Simulation summary

Q: What does DFT-r2SCAN give for a neutral Au vacancy in Ag6AuSn2 [C2/c] (Au-rich)?
A: The formation energy before relaxation is 0.90 eV and the ΔM_net is 0.0 Bohr magnetons.